α-cristobalite SiO2(101) with a single-silanol density of 4.9 nm⁻², band of the C-C stretch of CH bonded to two C and Hf (the higher in wavenumber of 2 such; 2 modes per cell) at the reacting site before the step O-Hf(C5H5)(OH)2* + H2O → O-Hf(OH)3* + CpH (earlier: HfCp(NMe2)3 binds at O-H and loses NMe2 as HNMe2, then H2O replaces the grafted group's NMe2 with OH, releasing HNMe2 (twice)), A_cell = 1.6 nm²
functional: DFT-PBEsol
remark: such values missed their lab check in r2SCAN+rVV10
harmonic wavenumber (intensity-weighted mean): 1371 cm-1